Calculated properties

| formula | space group | method | remark | calculated gap between filled and empty bands at the mesh's k-points, which can be wider than the band gap (0 if under 0.1 eV) [eV] |
|---|---|---|---|---|
| SmMnCu4In | Pnma | PBE | 4f levels left out | 0.00 |
| orthorhombic Ho3Mn5Au4Cu2 | Pmmn, no. 59 | PBE | 4f levels left out | 0.00 |
| orthorhombic Cd3Cr2O7 | Cmcm, no. 63 | r2SCAN | - | 0.17 |
| tetragonal La5Fe4AuAl15 | I4mm, no. 107 | PBE | - | 0.00 |
| orthorhombic bismuth cobaltate | Pnma, no. 62 | PBE+U | - | 1.01 |
| tetragonal MnTl2V2O8 | P4bm, no. 100 | r2SCAN | - | 1.24 |
| cubic PbCr3O4F6 | Fm-3m, no. 225 | PBE+U | - | 0.00 |
| SrMn4O9 | Pmmn | r2SCAN | - | 0.24 |
| orthorhombic Ni3PbTeO8 | Fdd2, no. 43 | r2SCAN | - | 0.21 |
| monoclinic Li5NiF8 | C2/m, no. 12 | r2SCAN | - | 0.84 |
| K2HgNiF6 | Fm-3m | r2SCAN | - | 1.76 |
| tetragonal BaFe9Sn4 | I4/mcm, no. 140 | PBE | - | 0.00 |